Simulation summary

Crystal & Case & Functional & Remark & Result \\
\hline
2H-stacked MoSe$_{2}$ (P63/mmc) in which zirconium substitutes for 4.17% of the molybdenum atoms (impurity density 6.7×10²⁰ cm⁻³) & bulk layered structure, periodically repeated neutral impurities, r2SCAN+rVV10 lattice of the pure host, spin-orbit coupling not included & LAK on r2SCAN+rVV10 geometries & not checked against measurements & computed bandgap of the undoped material 1.062 eV \\
Si$_{3}$Ge (P-4m2) doped with sulfur to 7.5×10²⁰ cm⁻³ (6.25% of the germanium sites) & ordered-alloy model without spin-orbit coupling, periodic arrangement of neutral dopant atoms, undoped bulk r2SCAN cell dimensions & HSE06 on r2SCAN geometries & not checked against measurements & computed bandgap of the undoped material 0.908 eV \\
Zn$_{2}$SnO$_{4}$ (P$_{4122}$) containing 7.7×10²⁰ cm⁻³ substitutional Ce on Sn sites (6.25% site fraction) & non-SOC calculation, ordered array of neutral impurities, host at its undoped r2SCAN lattice constants & r2SCAN & not checked against measurements & computed bandgap of the undoped material 2.006 eV; computed E$_{g}$ between filled and empty bands (doped supercell, sampled k-points) 2.080 eV \\
Si (Fd-3m) doped with 0.781 at.% substitutional V (3.9×10²⁰ cm⁻³) & non-SOC calculation, ordered array of neutral impurities, host at its undoped r2SCAN lattice constants & LAK on r2SCAN geometries & not checked against measurements & computed bandgap of the undoped material 1.136 eV \\
InAlP2 (P-4m2) with Sn on 6.25% of the Al sites (6.8×10²⁰ cm⁻³) & ordered alloy, periodic array of neutral dopants, at the undoped r2SCAN lattice, no spin-orbit coupling & HSE06 on r2SCAN geometries & not checked against measurements & computed bandgap of the undoped material 2.267 eV \\
heavily tin-doped InAlP$_{2}$ (P-4m2) with 12.5% aluminum-site substitution (1.4×10²¹ cm⁻³) & ordered-alloy model without spin-orbit coupling, periodic arrangement of neutral dopant atoms, undoped bulk r2SCAN cell dimensions & HSE06 on r2SCAN geometries & not checked against measurements & computed bandgap of the undoped material 2.266 eV \\
sulfur-doped germanium (Fd-3m) with a substitutional dopant concentration of 3.4×10²⁰ cm⁻³ (0.781 at.%) & neutral dopants on a regular lattice, r2SCAN cell of the dopant-free crystal, SOC off, L valley used for the CBM & LAK on r2SCAN geometries & not checked against measurements & computed bandgap of the undoped material 0.754 eV \\
heavily magnesium-doped GaAlAs$_{2}$ (P-4m2) with 12.5% aluminum-site substitution (1.4×10²¹ cm⁻³) & ordered-alloy model without spin-orbit coupling, periodic arrangement of neutral dopant atoms, undoped bulk r2SCAN cell dimensions & r2SCAN & not checked against measurements & computed bandgap of the undoped material 1.448 eV \\
P-doped β-Ga$_{2}$O$_{3}$ (C2/m, 8.33% of Ga sites substituted, 3.2×10²¹ cm⁻³) & charge-neutral periodic doping, site bonded to 4 oxygen atoms, cell fixed to the undoped r2SCAN lattice, dopant site symmetry m, no spin-orbit interaction & HSE06 on r2SCAN geometries & not checked against measurements & computed bandgap of the undoped material 4.151 eV \\
hexagonal MoTe$_{2}$ (2H, P63/mmc) with 6.25% As occupancy of the Te site (1.6×10²¹ As atoms/cm³) & bulk layered structure, periodically repeated neutral impurities, r2SCAN+rVV10 lattice of the pure host, spin-orbit coupling not included & TASK on r2SCAN+rVV10 geometries & not checked against measurements & computed bandgap of the undoped material 1.085 eV \\
2H-CdSe (P6₃mc) doped with I at 6.25% of the Se sites (1.1×10²¹ I per cm³) & without spin-orbit coupling, r2SCAN+rVV10 cell size and shape kept as before doping, periodically spaced neutral dopants & r2SCAN & not checked against measurements & computed bandgap of the undoped material 1.120 eV \\
Bi-doped InSb (F-43m, 2.3×10²⁰ cm⁻³, 1.56% of Sb sites substituted) & without spin-orbit coupling, r2SCAN+rVV10 cell size and shape kept as before doping, periodically spaced neutral dopants & TASK on r2SCAN geometries & not checked against measurements & computed bandgap of the undoped material 0.403 eV; computed E$_{g}$ between filled and empty bands (doped supercell, sampled k-points) 0.380 eV \\
Mo-doped α-Ga$_{2}$O$_{3}$ (R-3c) with 3.12% of the Ga sites substituted (1.3×10²¹ cm⁻³) & non-SOC calculation, ordered array of neutral impurities, host at its undoped r2SCAN lattice constants & LAK on r2SCAN geometries & not checked against measurements & computed bandgap of the undoped material 3.834 eV \\
zinc-doped germanium (Fd-3m) with a substitutional dopant concentration of 6.8×10²⁰ cm⁻³ (1.56 at.%) & neutral dopants on a regular lattice, r2SCAN cell of the dopant-free crystal, SOC off, L valley used for the CBM & r2SCAN & not checked against measurements; the band edge that is followed isn't the host's outermost in this method & computed bandgap of the undoped material 0.448 eV \\
3C-SiC:Mg (F-43m, [Mg] = 1.5×10²¹ cm⁻³, 3.12% of C sites) & periodically repeated neutral impurity with 3m point symmetry, at the pure host's r2SCAN lattice constants, SOC not included & LAK on r2SCAN geometries & not checked against measurements & computed bandgap of the undoped material 2.134 eV \\
γ-InSe (R3m) with Ge on 3.12% of the In sites (5.3×10²⁰ cm⁻³) & bulk layered crystal, periodic array of neutral dopants, site beside 3 Se and 1 In (in its layer's upper half, along z), at the undoped r2SCAN+rVV10 lattice, site symmetry 3m, no spin-orbit coupling & LAK on r2SCAN+rVV10 geometries & not checked against measurements & computed bandgap of the undoped material 1.152 eV \\